Calculated properties

Crystal; Space group; Case; Theory; Result
tetragonal Ta2PtAl5; P4/mmm, #123; -; PET-OMAD-S (machine-learned potential); ΔE_f -0.3 eV per atom
trigonal GeSSe; P3m1, #156; -; PBE+D3(BJ); "single-crystal elastic constant C44 11.00 GPa; ν_VRH 0.267"
2H-Si0.5Ge0.5; -; +2.4% biaxial strain parallel to (0001); SevenNet-l3i5 (machine-learned potential); "E(ε) − E(0) 11.45 meV/atom; mean in-plane stress σ_∥ (positive = tensile) 3.330 GPa"
Sn2GeSi; P-4m2; +3.6% biaxial strain in the (001) plane; GFN1-xTB (tight binding); "E(ε) − E(0) 15.63 meV/atom; mean in-plane stress σ_∥ (positive = tensile) 2.462 GPa"